According to r2SCAN+U, MoCrF6 (space group R-3, rhombohedral) has a maximum phonon frequency of 673 cm⁻¹, a frequency of the highest longitudinal optical (LO) mode at the Γ point of 673 cm⁻¹, an average phonon wavenumber of 313 cm⁻¹, a Debye temperature from the first moment of the phonon density of states of 601 K, a largest phonon band gap of 53 cm⁻¹ and a zero-point energy of 58.2 meV/atom.